ScGe3 (001) [Cmcm, #63], thickness t = 7.6 Å | HSE06 | mean density of states in a window of roughly ±0.2 eV centred on EF 0.269 states/eV per atom
Ag3Sb [Pmmn, #59] | GAM | mean density of states in a window of roughly ±0.4 eV centred on EF 0.238 states/eV per atom
Pd6Ag2Cu3 [R-3m, #166], Cd replacing Pd (next to 3 Ag and 9 Pd), x_Cd = 5.56% | PBEsol | mean density of states in a window of roughly ±0.4 eV centred on EF 0.626 states/eV per atom
WSnS4 [Pmmn], sheet, 4 layers | HISS | calculated Eg 0.00 eV
CuC3NH4I [P-1, #2], sheet, 2L | HISS | calculated direct gap Eg,dir 2.801 eV
NbCo4Al5 (110) [P4/mmm, #123], thickness t = 4.0 Å | MACE-MPA-0 (machine-learned potential) | surface energy σ 2.07 J m⁻²
rock-salt TmS (001), thickness t = 5.5 Å | PBEsol+SOC | WF 2.39 eV
CdSe [C2, #5] | GAM | calculated Eg 0.35 eV [expt.: CdSe (phase not stated): band gap 1.74 eV (bulk, direct)]
Ag2CuAl2 [Imm2, #44] | EAM (force field) (remark: doubtful: it relaxed to a cell whose proportions differ from the given one's by over 8%) | V/N 15.9 Å³/atom
Ba2V3O9 [P2_1, #4], Ta replacing vanadium (site 2 of 3), substituted fraction x = 1/6 | HSE06 | substitution energy -0.46 eV
WFe5Al4 (110) [P4/mmm, #123], thickness t = 8.1 Å | r2SCAN | average nearest-neighbor distance ⟨dNN⟩ 2.524 angstrom | film thickness measured between the outermost atomic centers 7.636 angstrom | minimum distance between any two atoms 2.468 angstrom
Cr3As [Pm-3n], neutral C interstitial, 32-atom cell | PBEsol | mean density of states in a window of roughly ±0.4 eV centred on EF 0.917 states/eV per atom
YbNi2B2C [I4/mmm, #139] | PBEsol | V/N 10.4 Å³/atom
Rb2SnZn2Te4 (010) [C2/m, #12], thickness t = 8.9 Å | r2SCAN | surface energy σ 0.25 J m⁻²
Y2PdAg [Fm-3m, #225] | PBEsol | mean density of states in a window of roughly ±0.4 eV centred on EF 0.720 states/eV per atom | G_Hill 30.42 GPa | E_VRH 81.84 GPa | second-order elastic constant C11 123.9 GPa | second-order elastic constant C12 70.20 GPa | second-order elastic constant C44 33.08 GPa
Ca2PbBr6 [P-31m, #162] | PBEsol (remark: doubtful) | effective mass of electrons 0.69 m₀
Cu2Al (001) [I4_1/amd, #141], thickness t = 16.7 Å | HSE06 | WF 4.51 eV
Mn3Sn2, (10-11) film, ≈9-Å-thick layer | HSE06 (remark: not the ground state) | calculated Eg 0.00 eV
SbAsP6 [R3, #146] | r2SCAN+D3(BJ) (remark: doubtful: it includes the strain energy of another functional's geometry) | E_form 0.09 eV per atom
U2N2Te [I4/mmm, #139], O replacing N, substituted fraction x = 1/10 | LDA | mean density of states in a window of roughly ±0.4 eV centred on EF 1.846 states/eV per atom | spin polarization around the Fermi energy 81.66 % | total spin magnetic moment of the cell 20.89 μ_B | highest spin moment of any atom 1.558 μ_B
Ca2PtPd3Ga4 [P-4m2, #115], neutral Ca on the Pd site (5-fold site), 30-atom supercell, elemental reference states | HSE06 (remark: doubtful: it includes the strain energy of another functional's geometry) | ΔEf 3.13 eV
ordered Ta0.5Nb1.5O5 [Pm, #6] | PBEsol | E_form -2.72 eV per atom
ZrCo4Pd [F-43m, #216] | r2SCAN+rVV10 | mean density of states in a window of roughly ±0.4 eV centred on EF 1.015 states/eV per atom | spin polarization around the Fermi energy -63.34 % | highest spin moment of any atom 1.811 μ_B
Nb (10-10) [P6_3/mmc, #194], thickness t = 9.4 Å | r2SCAN | average nearest-neighbor distance ⟨dNN⟩ 2.722 angstrom | film thickness measured between the outermost atomic centers 8.012 angstrom | minimum distance between any two atoms 2.430 angstrom
Pt2CuZn [P4/mmm, #123], Li replacing Cu, substituted fraction x = 1/8 | PBEsol | mean density of states in a window of roughly ±0.4 eV centred on EF 0.533 states/eV per atom
Fe5Ir4 [I4/mmm] | HSE06 (remark: not the ground state) | calculated Eg 0.00 eV
La6CO5 (010) [C2/m, #12], thickness t = 5.5 Å | r2SCAN | average nearest-neighbor distance ⟨dNN⟩ 2.494 angstrom | film thickness measured between the outermost atomic centers 3.626 angstrom | minimum distance between any two atoms 2.425 angstrom
Hf6Fe5Ni [Immm, #71] | r2SCAN | calculated Eg 0.00 eV
FrTl2Cl3 [I4/mmm], (100) surface, 9.4 Å film | PBEsol | calculated Eg 3.29 eV
InAsS4 [I-4, #82], P replacing As, substituted fraction x = 1/5 | PET-OMat-S+D3(BJ) (machine-learned potential) | substitution energy -1.13 eV
Ga6Al2N7P [P3m1, #156], neutral Ga vacancy (site 4 of 6), 48-atom supercell | r2SCAN-L | mean density of states in a window of roughly ±0.4 eV centred on EF 0.146 states/eV per atom
Ca5Sb3 [P6_3/mcm, #193], Pb replacing Sb, substituted fraction x = 1/12 | r2SCAN | substitution energy 1.12 eV